Computed values

1. 2H-MoS2 in P63/mmc, C on S's site next to Ti on Mo's site, 2H polytype, at the measured lattice, charge -1, Cs symmetry, local vibrational mode: the highest of 3: HSE ω_harm 655 cm⁻¹
2. 2H-WS2 in P63/mmc, C on S's site next to interstitial H, 2H polytype, at the measured lattice, charge -1, C3v symmetry, local vibrational mode: the 4th highest of 4, 2-fold degenerate: r²SCAN ω_harm 575 cm⁻¹, harmonic frequency with the defect's H replaced by D 524 cm⁻¹, harmonic LVM frequency (defect carbon as ¹³C instead of ¹²C) 556 cm⁻¹
3. Si(100)-(2×1), with one NH2 and one H on each dimer, and every NH2 on the same side of the row, band of the bend of NH bonded to Mo and Si (the lower in wavenumber of 2 such; one mode per cell) at the reacting site after the step N-H* + MoO2Cl2 → N-MoO2Cl* + HCl, 1.2 nm² cell: rev-vdW-DF2 (remark: the product may have lower forms) harmonic vibrational wavenumber ν̃ 746 cm⁻¹
4. hydroxylated (-111) surface of monoclinic HfO2 with 2.3 terminal OH/nm² and 2.3 bridging OH/nm², band of the antisymmetric Hf-O stretch of O bonded to three Hf (mixed with the skeletal bend at Hf bonded to Cl and six O; one mode per cell) at the reacting site before the step O-H* + O-HfCl3* → (O)2HfCl2* + HCl (earlier: HfCl4 binds at O-H and loses Cl as HCl), supercell cross-section 1.3 nm²: rev-vdW-DF2 (remark: such values missed their lab check in r2SCAN+rVV10) harmonic vibrational wavenumber ν̃ 647 cm⁻¹
5. amorphous SiO2 with 4.1 OH per nm², band of the Si-O stretch of OH bonded to Si (mixed with the motion of the slab's own bonds; the lower in wavenumber of 2 such; one mode per cell) at the reacting site before the step O-H* + SiCl4 → O-SiCl3* + HCl, 1.5 nm² cell: rev-vdW-DF2 (remark: such values missed their lab check in r2SCAN+rVV10; one small patch, and a learned potential made the glass; less sure, as it couples to atoms that were held) harmonic vibrational wavenumber ν̃ 897 cm⁻¹
6. Ge(100)-(2×1) with the dangling bond of each dimer atom saturated by H, band of the symmetric Si-C stretch of CH3 bonded to Si (one mode per cell) at the reacting site after the step Ge-H* + SiMe3(NMe2) → Ge-SiMe3* + HNMe2, supercell cross-section 1.3 nm²: rev-vdW-DF2 (remark: the product may have lower forms) harmonic vibrational wavenumber ν̃ 602 cm⁻¹
7. 4H-SiC in P63mc, P on C's site next to interstitial C, 4H polytype, charge -1, C1 symmetry, local vibrational mode: the 2nd highest of 2: r²SCAN ω_harm 1024 cm⁻¹, harmonic LVM frequency (defect carbon as ¹³C instead of ¹²C) 1013 cm⁻¹, ω_harm (¹²C → ¹³C at one C 1.47 Å from defect C) 1009 cm⁻¹
8. β-Si3N4(0001) with NH2 and NH coverages of 6.0 and 6.0 nm⁻², gain peak (mostly the rock of CH3 bonded to O) in the infrared difference spectrum (after less before, reacting groups only, field normal to the surface, 20 cm-1 line width) of the step N-H* + Hf(OMe)4 → N-Hf(OMe)3* + MeOH, supercell cross-section 1.5 nm²: r2SCAN+rVV10 (remark: such values missed their lab check in r2SCAN+rVV10; the product may have lower forms) harmonic vibrational wavenumber ν̃ 1181 cm⁻¹
9. Si0.5Ge0.5(100)-(2×1), with one H on each dimer atom, gain peak (mostly the rock of CH3 bonded to N; the higher in wavenumber of 2 such) in the infrared difference spectrum (after less before, reacting groups only, field normal to the surface, 20 cm-1 line width) of the step Si-H* + Hf(NMe2)4 → Si-Hf(NMe2)3* + HNMe2, 1.2 nm² cell: r2SCAN+rVV10 (remark: one random arrangement of the alloy; the product may have lower forms) harmonic vibrational wavenumber ν̃ 1286 cm⁻¹
10. gaseous CH2I⁺, singlet, cation of: iodomethyl radical: ωB97X-D3(BJ) harmonic wavenumber of normal mode 1 of 6 in order of increasing frequency 796 cm⁻¹, harmonic wavenumber of normal mode 2 of 6 in order of increasing frequency 894 cm⁻¹, harmonic wavenumber of normal mode 3 of 6 in order of increasing frequency 1045 cm⁻¹, harmonic wavenumber of normal mode 4 of 6 in order of increasing frequency 1438 cm⁻¹, harmonic wavenumber of normal mode 5 of 6 in order of increasing frequency 3144 cm⁻¹, harmonic wavenumber of normal mode 6 of 6 in order of increasing frequency 3276 cm⁻¹
11. alpha-Al2O3 in R-3c, C on Al's site next to Zn on Al's site, charge 0, C1 symmetry, local vibrational mode: the 3rd highest of 3, mostly of atoms other than the defect's C: RPBE at r2SCAN's lattice (remark: its lab check passed, but had no case like this) ω_harm 1031 cm⁻¹
12. monoclinic ZrO2, (Vac_O–H_i) defect complex, charge 0, at a 3-fold site of O, C1 symmetry, local vibrational mode: the 2nd highest of 2: RPBE at r2SCAN's lattice (remark: the H fills the vacancy) ω_harm 1095 cm⁻¹
13. gaseous WO2S⁺, doublet, cation of: dioxosulfidotungsten: ωB97X-D3(BJ) harmonic wavenumber of normal mode 1 of 6 in order of increasing frequency 181 cm⁻¹, harmonic wavenumber of normal mode 2 of 6 in order of increasing frequency 214 cm⁻¹, harmonic wavenumber of normal mode 3 of 6 in order of increasing frequency 355 cm⁻¹, harmonic wavenumber of normal mode 4 of 6 in order of increasing frequency 464 cm⁻¹, harmonic wavenumber of normal mode 5 of 6 in order of increasing frequency 1054 cm⁻¹, harmonic wavenumber of normal mode 6 of 6 in order of increasing frequency 1114 cm⁻¹
14. saturated AlN(10-10) with one Al–NH2 bond per topmost Al and one N–H bond per topmost N, band of the scissor of NH2 bonded to Al (mixed with the scissor of NH2 bonded to Al and Mo; 5 modes per cell) at the reacting site after the step N-H* + MoO2Cl2 → N-MoO2Cl* + HCl, supercell cross-section 0.9 nm²: GGA-PBEsol (remark: the product may have lower forms) mean harmonic wavenumber weighted by IR intensity 1503 cm⁻¹
15. monoclinic Ga2O3, (C_O–Mg_Ga) defect complex, charge +2, at a 6-fold site of Ga and a 3-fold site of O, C1 symmetry, local vibrational mode: the 2nd highest of 2, mainly a stretch of O-C: PBEsol at r2SCAN's lattice (remark: its lab check passed, but had no case like this) ω_harm 995 cm⁻¹
16. zinc blende GaAs in F-43m, (Be_Ga–H_i) defect complex, charge 0, C3v symmetry, local vibrational mode: the 2nd highest of 4, 2-fold degenerate: RPBE at r2SCAN's lattice harmonic wavenumber for a supercell of 64 lattice sites with single-k-point sampling 582 cm⁻¹
17. monoclinic HfZrO4 in Pc, (Si_Hf–Vac_Zr) defect complex, polar orthorhombic phase, Hf and Zr in alternate (001) planes, charge -4, C1 symmetry, local vibrational mode: the 2nd highest of 4, mainly a stretch of O-Si: RPBE at r2SCAN's lattice (remark: its lab check passed, but had no case like this) ω_harm 883 cm⁻¹
18. wurtzite ZnO in P6_3mc, (F_O–N_O) defect complex, charge 0, Cs symmetry, local vibrational mode: the 2nd highest of 4: PBEsol at r2SCAN's lattice (remark: its lab check passed, but had no case like this) harmonic wavenumber for a supercell of 72 lattice sites with single-k-point sampling 637 cm⁻¹
19. gaseous AlH(SH), name: hydrido(sulfanyl)aluminium: ωB97X-D3(BJ) harmonic wavenumber of normal mode 1 of 6 in order of increasing frequency 382 cm⁻¹, harmonic wavenumber of normal mode 2 of 6 in order of increasing frequency 476 cm⁻¹, harmonic wavenumber of normal mode 3 of 6 in order of increasing frequency 512 cm⁻¹, harmonic wavenumber of normal mode 4 of 6 in order of increasing frequency 718 cm⁻¹, harmonic wavenumber of normal mode 5 of 6 in order of increasing frequency 1869 cm⁻¹, harmonic wavenumber of normal mode 6 of 6 in order of increasing frequency 2754 cm⁻¹